Calculated properties

formula & space group & case & method & result \\
\hline
monoclinic ZrO2 & - & boron at an interstitial site & hybrid DFT (HSE06) & nearest-neighbor B-O distance (charge state -3) 1.54 Å \\
rhombohedral AlLaO3 & R-3c, No. 167 & boron on the oxygen site & DD-RSH-CAM & nearest-neighbor B-O distance (charge state +5) 1.35 Å; off-center distance of the B dopant, charge state +5 2.61 Å; nearest-neighbor B-O distance (charge state +3) 1.38 Å; off-center distance of the B dopant, charge state +3 0.82 Å; nearest-neighbor B-O distance (charge state +2) 1.46 Å; off-center distance of the B dopant, charge state +2 0.77 Å \\